First-principles data

We ran EAM (force field) on intermetallic Co21NiPt2 in #71 (pressurized to 6 GPa) and found that its atomic volume is 11.0 A^3/atom.
We ran SevenNet-l3i5 (machine-learned potential) on Cs3RbO8 in C2 (remark: doubtful: it relaxed to a cell whose proportions differ from the given one's by over 8%) and found that its heat of formation is -0.85 eV/atom.
We ran BLYP on intermetallic TiNiAl6 in #12 (C2/m-ordered, unlike-pair fraction 83%) (remark: doubtful: it includes the strain energy of another functional's geometry) and found that its heat of formation is -0.26 eV/atom.
When the sodium chloride NaCl3 in #166 (-1% axial strain in the [1-100] direction) is calculated with PET-OMat-S (machine-learned potential), the strain-induced change in total energy is -0.006 meV/atom and the uniaxial tensile stress (negative in compression) is -0.020 GPa.
When Br4Cl2PdTl2 in #139 is calculated with GGA-PBEsol, the heat of formation is -0.70 eV/atom.
When intermetallic Ta4W5 in #164 is calculated with HSE06, the theoretical E_g is 0.00 eV.
We ran r²SCAN on Ti2SiCrC4 in P3m1 (on the lattice of Ti2SiMoC4) and found that its avg. NN distance r_NN is 1.975 angstrom and its mean bond length between the Cr site and its 4 nearest neighbours is 1.980 angstrom.
When the rubidium titanium tungsten nitride Rb2TiWN4 in #82 (ε_biax = +2% in the (001) plane, all other strains zero) is calculated with LAK, the theoretical direct band gap is 2.220 eV.
When the zirconium cobalt nickel silicide Zr2Co3NiSi4 in #21 is calculated with PET-OMat-S (machine-learned potential) (remark: without LO-TO splitting), the maximum zone-center phonon frequency (no LO-TO splitting) is 479 cm^-1.
We ran HSE12s on C6H9N3Se2 in P21 and found that its theoretical direct band gap is 1.793 eV and its harmonic mean of the directional hole effective masses is 1.485 m0.
We ran GGA-PBEsol on AgBi3S5 in C2/m and found that its harmonic mean of the directional hole effective masses is 0.513 m0.
We ran AM05 on Nb2WVO8 in Cmmm (remark: not the ground state) and found that its mean density of states in a window of roughly ±0.4 eV centred on E_F is 0.549 states/eV per atom, its spin polarisation in the vicinity of the Fermi level is 16.40 % and its maximum atom-resolved spin moment is 1.714 μ_B.
We ran GGA-PBEsol on the zirconium tantalum carbide ZrTa3C4 in #12 (+0.8% axial strain in the [100] direction) and found that its mean density of states in a window of roughly ±0.2 eV centred on E_F is 0.295 states/eV per atom, its strain-induced change in total energy is 0.990 meV/atom and its uniaxial tensile stress (negative in compression) is 3.621 GPa.
When intermetallic TaW7 in #123 (-1% isotropic strain within the (100) plane) is calculated with GGA-PBEsol, the atomic volume is 15.7 A^3/atom.
When the cadmium mercury zinc selenide CdHg2Zn2Se5 in #160 is calculated with LDA (remark: doubtful: it includes the strain energy of another functional's geometry), the heat of formation is -0.35 eV/atom.
We ran SevenNet-0 (machine-learned potential) on Pd5Ag2Te in I4mm (-1.2% uniaxial strain along [001]) and found that its strain-induced change in total energy is 0.518 meV/atom and its uniaxial tensile stress (negative in compression) is -0.812 GPa.